Calculated properties

## H2HgNCl (space group Pmma)
LDA results
lowest ω_opt(Γ) (< 0 if imaginary): 44.90 cm⁻¹

## ordered Ta₀.₂₅Nb₀.₇₅As₀.₂₅P₀.₇₅ (space group Pmm2)
PET-OMat-S (machine-learned potential) results
lowest ω_opt(Γ) (< 0 if imaginary): 80.27 cm⁻¹

## Ni₃PdTl₈ (space group Pm3̄m)
r2SCAN results
lowest ω_opt(Γ) (< 0 if imaginary): 25.53 cm⁻¹

## WRu (space group Pmma), on the lattice of WPt
PET-OMat-S (machine-learned potential) results
lowest ω_opt(Γ) (< 0 if imaginary): -69.53 cm⁻¹